DFT results

Calculations on Ru in an interstitial position in wurtzite aluminium nitride (atoms exchanged with reservoirs of the pure elements) with hybrid DFT (HSE06) (remark: a lower state may be missing; a hybrid suits this metal reservoir poorly; not checked against measurements) yield a formation energy with the Fermi level at midgap of 7.21 eV, a favored charge state for the Fermi level at the gap center of 2 e, a defect formation energy at the valence band maximum (q = +3) of 1.18 eV, a defect formation energy at the valence band maximum (q = +2) of 1.61 eV, a defect formation energy at the valence band maximum (q = +1) of 5.05 eV and a defect formation energy at the valence band maximum (q = 0) of 8.81 eV. Calculations on model 2 of the a-SiO2/a-InGaZnO4 interface with a nearby oxygen vacancy (5.4 Å into the amorphous SiO2 from interface 1, total charge +1, reaction: Si-H-Si → Si-Si + H on a nearby anion) with HISS (remark: one path at one site in one model; not checked against measurements) yield an energy barrier from the initial state to the transition state of 2.36 eV. Calculations on InGaZnO4 (R3m) with Lu on 11.1% of the In sites (1.4×10²¹ cm⁻³) (crystal with Ga and Zn in separate layers, periodic array of neutral dopants, at the undoped r2SCAN lattice, no spin-orbit coupling) with LAK on r2SCAN geometries (remark: not checked against measurements) yield a ratio of doped to pristine conduction band velocity where EF would lie with one electron per dopant, corrected for the array's zone folding of 0.99, an unfolded conduction band (CB) weight at the Fermi level for an electron density equal to the dopant density of 97 %, a Lu character of the conduction band at the Fermi level corresponding to one electron per dopant of 0.9 % and a pre-doping CB weight on the replaced atom at EF for 1 e⁻ per dopant of 2.9 %. With ωB97X-D3(BJ), we obtain for gaseous ZnMeEt (name: ethyl(methyl)zinc) a shortest distance from the central zinc atom to a ligand carbon atom of 1.945 Å, a longest center-to-ligand Zn–C distance of 1.953 Å and an angle between two Zn–C bonds of 180 deg. Calculations on a pair made of a Si antisite on the C site and H in an interstitial position in 4H-carborundum (4H polytype, charge -1, Cs symmetry, local vibrational mode: the 3rd highest of 3) with HSE06 at r2SCAN's lattice yield a harmonic vibrational wavenumber of 1350 cm-1. With r2SCAN ΔSCF on r2SCAN+rVV10 geometries, we obtain for a Cl atom (in AlCl2; bonded to Al) of reacted AlMeCl2 (split into AlCl2 (on Ni and Si) and CH3 (on Si)) on bare NiSi(010), in the setting Pnma, whose b is the shortest axis (coverage 0.89 per nm²) (remark: not checked against measurements; the thin slab distorts; the surface is metastable, as it has a lower form; other products may be lower) a core-level Cl 2p3/2 binding-energy shift (relative to Cl bonded to Al in gaseous AlMeCl2, after adding the adsorbate-free surface's work function) of -2.77 eV, an initial-state part of the Cl 2p3/2 shift (relative to Cl bonded to Al in gaseous AlMeCl2, after adding the adsorbate-free surface's work function) of -0.64 eV and a final-state (screening) part of the Cl 2p3/2 shift (relative to Cl bonded to Al in gaseous AlMeCl2, after adding the adsorbate-free surface's work function) of -2.13 eV. With DFT (PBEsol), we obtain for wurtzite Al0.67Sc0.33N with B on 16.7% of the cation sites ((0001) film at +3% biaxial strain, one quasi-random Al24Sc16B8N48 cell) (remark: the same calculation in r2SCAN+rVV10 missed its lab check) a kt² of 26.9 %. With ωB97M-V/C-PCM//B3LYP-D4, we obtain for the aqueous cleavage of the Si-Si bond of Si(OH)3-SiH3 (a cluster model of silicon) by OH⁻ (1 further explicit water, etchant at 1 mol/L, associative path) (remark: this method missed its lab check; with so few waters the separated reactants lie too high, so the etchant seems too reactive) a ΔGRC relative to isolated reactants (T = 25 °C) of -43.0 kJ/mol, a ΔG at 25 °C from the separated reactants to the first transition state (Si–O bond formation with hydrogen transfer) of -1.6 kJ/mol, a ΔG for forming the first intermediate, an adduct, from the separate reactants at 25 °C of -31.1 kJ/mol, a relative Gibbs energy of TS2 (Si-Si cleavage, 25 °C, separated reactants = 0) of -36.2 kJ/mol, a free energy of intermediate 2, with the bond cleaved and a new group on the centre, relative to the isolated reactants at 25 °C of -75.8 kJ/mol and a ΔG(separated reactants → H-transfer TS3) at 25 °C of -53.9 kJ/mol. With DD-RSH-CAM, we obtain for a Fe-for-Ti substitution in tetragonal perovskite barium titanium oxide (remark: the perfect host is probably unstable at 0 K) a Fe–O nearest-neighbour bond length for charge -1 of 1.93 Å, a magnitude of the Fe displacement from its lattice site for defect charge -1 of 0.01 Å, a Fe–O nearest-neighbour bond length for charge -2 of 2.09 Å and a magnitude of the Fe displacement from its lattice site for defect charge -2 of 0.08 Å. Calculations on the reaction C6H5S* + H2 → PhSH + H* at a full inhibitor layer of benzenethiol (bound by PhSH + NH2* → C6H5S* + NH3; 3.4 per nm²) on amorphous Si3N4, surface groups: 4.3 NH2/nm² + 4.3 NH/nm² (1.16 nm² periodic slab model) with r2SCAN+rVV10 (remark: this method missed its lab check on layers' densities and losses; its edge-sharing tetrahedra may be unusually reactive; one patch of a glass that a learned potential made; the slab has a lower form) yield a surface reaction barrier starting from the adsorbed state of 2.21 eV, a ΔE‡ relative to the separated reactants of 2.15 eV, a reaction energy before product desorption, relative to the separated reactants of 0.30 eV, an overall energy change of reaction from isolated reactants to isolated products of 1.06 eV and a by-product desorption energy of 0.75 eV. With DFT (r2SCAN), we obtain for an O atom (bonded to 2 In and 1 Ga; 3.21 Å from the defect) at interstitial H (charge -1; as a hydroxyl; nearest metals Ga at 2.4 Å, In at 2.8 Å, In at 2.9 Å, In at 3.1 Å and Ga at 3.1 Å) in amorphous In-Ga-Zn-O (In:Ga:Zn = 3:2:1) (remark: not checked against measurements; a learned potential made the glass; metals trap two of the electrons, and in HSE06 such forms are almost never as stable as charge +1; includes a lasting rearrangement of the glass; without the cell's charged background, about 0.2 eV higher per unit of positive charge; with the core hole its sign may differ) an initial-state chemical shift of the O 1s binding energy from its mean in the defect-free film of 0.05 eV and an initial-state O 1s core-level shift (CLS) from the same atom's binding energy in the pristine structure of 0.00 eV. With r2SCAN+rVV10, we obtain for the reaction AlCl3 → AlCl2* + Cl* at a full inhibitor layer of (dimethylamino)trimethylsilane (bound by SiMe3(NMe2) → SiC5H14N* + ½ H2; 1.9 per nm²), less one molecule per cell, on Ru(0001) (clean surface) (1.57 nm² periodic slab model) (remark: an unconfirmed saddle) an atoms-in-molecules (AIM) charge of the reacting Ru atom at the transition state of -0.10 e, an atoms-in-molecules (AIM) charge of the reacting Al atom at the transition state of 2.19 e and an atoms-in-molecules (AIM) charge of the reacting Cl atom at the transition state of -0.67 e. Calculations on HgS2Ta [#166] (DFT-r2SCAN optimised crystal structure) with DFT (PBEsol) (remark: without dispersion, so weakly bound layers or chains may lie too far apart; the lattice has imaginary phonons at 295 K in one or more functionals) yield an average Fermi velocity of 5.65 ×10⁵ m/s. With DFT (r2SCAN), we obtain for an O atom (bonded to 4 In; 2.64 Å from the defect) at an O vacancy (charge 0; the missing O was bonded to 3 In; nearest metals In at 1.9 Å, In at 2.1 Å, In at 2.4 Å, Ga at 3.3 Å and Ga at 3.6 Å) in InGaZnO4 in a low-density amorphous state at 4.75 g/cm³ (remark: such values missed their lab check; a learned potential made the glass) an oxygen-17 quadrupolar coupling C_Q of -3.56 MHz and an electric field gradient asymmetry parameter of 0.54. With HISS, we obtain for a Fe-for-Si substitution in zinc-blende Si0.5Ge0.5 (alloy with ordered site occupancy, spin-only moment 5 μ_B at charge state -1, 4 μ_B at charge state -2) (remark: such values missed their lab check) a reorganization energy in charge state -1, from the optimized geometry of charge state -2 of 0.03 eV, a Huang–Rhys factor S for relaxation in charge state -1 from the geometry of charge state -2 of 1.3, a ħω_eff, charge state q = -1, along the -1/-2 configuration coordinate of 26 meV, a reorganization energy in charge state -2, from the optimized geometry of charge state -1 of 0.03 eV, a Huang–Rhys factor S for relaxation in charge state -2 from the geometry of charge state -1 of 1.3 and a ħω_eff, charge state q = -2, along the -1/-2 configuration coordinate of 26 meV. With rev-vdW-DF2, we obtain for a single molybdenum atom substituted into the rhodium lattice 4.3 Å beneath the (111) face (remark: this method missed its lab check on pure metals) a substitutional formation energy E_form (Mo supplied by solid molybdenum, Rh removed to solid rhodium) of -1.02 eV. Calculations on chlorine substituting for oxygen in amorphous indium gallium oxide with In:Ga = 2:1 (in place of an O atom that was bonded to Ga at 1.85 and 1.87 Å and In at 2.30 Å, Fermi level at the bottom of the conduction band, with 1/2 Cl2 and 1/2 O2 as references) with DD-PBE0 (remark: a learned potential made the glass; not checked against measurements; one site in one model; may include the glass's own relaxation; includes a lasting rearrangement of the glass) yield a formation energy in charge state -1 of 2.62 eV. With r2SCAN-D4//ωB97X-D3(BJ), we obtain for the gas-phase dissociative ionization e⁻ + AlCl(OSiH3) → Al(OSiH3) + Cl⁺ + 2 e⁻ (remark: not checked against measurements) a thermodynamic energy threshold E_thr at 0 K of 16.31 eV. Calculations on Nb3Ni2Si [Fd-3m] (r2SCAN structure) with r2SCAN + spin-orbit coupling yield a product of bulk resistivity and electron mean free path, ρ₀λ, for constant mean free path of 29.1 ×10⁻¹⁶ Ω m². Calculations on Mg_B defect in a freestanding h-BN monolayer with hybrid DFT (HSE06) (remark: the conduction band edge is a weakly bound state; a charge is only barely stable; such values missed their lab check) yield an E_CBM - E(+/0) of 5.67 eV. Calculations on a surface O atom (bonded to Si, and to Mo of the adsorbate; 0.3 Å below the adsorbate-free surface's top heavy atom) beside the adsorbed product of the step O-MoCl2(OH)2* + H2O → O-MoCl(OH)3* + HCl (earlier: MoCl5 binds at O-H and loses Cl as HCl, then H2O replaces the grafted group's Cl with OH, releasing HCl (twice)) on (101) face of alpha-cristobalite SiO2 carrying 4.9 hydroxyls per square nanometre as single silanols (surface coverage 0.61 nm⁻²) with r2SCAN on r2SCAN+rVV10 geometries (remark: the product may have lower forms) yield a ground-state QTAIM charge of O of -1.40 e and a Q_Bader of O (final state, incl. core-hole charge) of -0.84 e. Calculations on the ligand transfer F* + Hacac → acac* + HF, which hands acac to a top Zn atom (originally bonded to 4 F and 1 O) on surface-fluorinated wurtzite ZnO(10-10), θ(F) = 11.9 nm⁻² (in-plane supercell area: 1.34 nm2) with rev-vdW-DF2//r2SCAN+rVV10 (remark: not checked against measurements; the surface is metastable, as it has a lower form) yield an initial-state adsorption energy E_ads (negative values indicate binding) of -0.94 eV, a ΔEr from isolated reactants to desorbed products of -0.29 eV, a final-state energy before desorption, relative to the separated reactants of -0.39 eV, an E_des of the gaseous product of 0.10 eV and an overall reaction energy for the lowest-energy surface structure found, separated reactants to separated products of -0.48 eV. With ωB97M-V//ωB97X-D3(BJ), we obtain for gaseous Ta(NMe2)4⁻ (anion of: tetrakis(dimethylamido)tantalum) (remark: the ion is at best metastable) a ground state multiplicity M of 1. With DFT (r2SCAN), we obtain for an O atom (bonded to 1 In, 1 Ga and 1 Zn; 3.78 Å from the defect) at an O vacancy holding one H (charge +1; as H on metal; the missing O was bonded to 3 Ga; nearest metals Ga at 1.9 Å, Ga at 2.3 Å, Ga at 2.3 Å, Zn at 2.5 Å and Ga at 3.4 Å) in amorphous In-Ga-Zn-O (In:Ga:Zn = 1:2:1) (remark: such values missed their lab check; a learned potential made the glass) an oxygen-17 quadrupolar coupling C_Q of 5.90 MHz and an electric field gradient asymmetry parameter of 0.22. With r2SCAN+rVV10, we obtain for a C atom (bonded to 3 H and N; one of 4 alike) of intact adsorbed SiMe2(NMe2)2 on clean (100)-oriented TiN surface (surface coverage 0.86 nm⁻²) a d_min(C–H) of 1.09 Å, a longest C–H bond length of 1.10 Å, a bonded C–N distance of 1.48 Å and a height along the surface normal, measured from the adsorbate-free slab's topmost heavy atom of 2.8 Å. With rev-vdW-DF2//r2SCAN+rVV10, we obtain for the etch step *Ga + *NH2 + HF(g) → *Ga-F + NH3(g) (HF turning NH2 into NH3) on GaN(10-10) surface with one NH2 on every surface Ga atom and one H on every surface N atom (lateral cell size: 0.99 nm²) (remark: not checked against measurements) a binding energy of the reactant to the surface (negative if bound) of -0.58 eV, a relative energy of the separated products (separated reactants = 0) of -0.90 eV, an adsorbed product complex energy with respect to the isolated reactants of -1.28 eV and a desorption energy of the gas-phase product of 0.38 eV. With ωB97M-V/SMD//B3LYP-D4, we obtain for the third intermediate in the aqueous cleavage of the Hf-O bond of Hf(OH)2F-OHf(OH)3 (a cluster model of HfO2) by H2O2 (keeping its O-O bond) (3 further explicit waters, etchant at 1 mol/L, a path on which the metal first binds the new group; at this point: with the bond whole and a new group other than water on the metal) a bond order (Wiberg) of the Hf–O linkage to the departing fragment of 0.28, a central Hf atomic charge (IAO) of 1.83 e and an IAO partial charge of the leaving oxygen atom of -0.68 e. With scalar-relativistic PBE0, we obtain for an isolated pair of neutral Ar and Zr atoms (lowest electronic state found, spin-unrestricted) (remark: unlike r2SCAN's) a 2M_S at R = 1 Å of 0.00, a 2M_S at R = 1.2 Å of 2, a 2M_S at R = 1.3 Å of 2, a 2M_S at R = 1.4 Å of 2 and a 2M_S at R = 1.5 Å of 2. With r2SCAN+rVV10, we obtain for Mg-doped polar orthorhombic HfO2 (Pca2₁) with Mg on 3.12% of cation sites and charge-compensating vacancies on 1.56% of O sites (film constrained in plane to the (001) net of the polar phase, biaxially strained by +3%, own lowest-energy orientation, alloy modeled by one Hf31MgO63 SQS) an average volume per cation of 34.27 Å3 and a mean biaxial stress (tension positive) of 8.7 GPa. With ωB97M-V//ωB97X-D3(BJ), we obtain for the gas-phase reaction Ti(N(CH3)2)4 + SiH(NH2)3 → TiH(N(CH3)2)3 + Si(NH2)3(N(CH3)2) (second reactant: a molecular model of a hydride on nitride; surface modeled: silicon nitride) (remark: not checked against measurements) a 298 K reaction enthalpy of 18.6 kJ/mol, a ΔG_rxn (100 °C, 1 bar) of 22.4 kJ/mol, a ΔG_rxn (200 °C, 1 bar) of 22.7 kJ/mol, a ΔG_rxn (300 °C, 1 bar) of 22.7 kJ/mol and a ΔG_rxn (400 °C, 1 bar) of 22.7 kJ/mol. With ωB97M-V//ωB97X-D3(BJ), we obtain for gaseous Et2S2 (name: diethyl disulfide) a vertical IP of 8.68 eV, an AIE of 7.83 eV and an EA (adiabatic) of 0.16 eV. With a mean-field microkinetic model on optB88-vdW//rev-vdW-DF2 (worse than guessing on published processes), we obtain for the thermal ALD cycle MoF6 / purge / N2H4 / purge for Mo on Mo(110) (doses: 10 Pa for 2 s then 100 Pa for 10 s, with 5 s purges) (remark: this model missed its lab check; saturation is unsure, as dense layers rebuild the surface; no growth of Mo, with solid MoN favoured; that may be false, as this functional puts deposition too far uphill) a net Mo gain per ALD cycle at a substrate temperature of 200 °C of 0.00 atoms/nm², a net Mo gain per ALD cycle at a substrate temperature of 300 °C of 0.00 atoms/nm² and a net Mo gain per ALD cycle at a substrate temperature of 400 °C of 0.00 atoms/nm².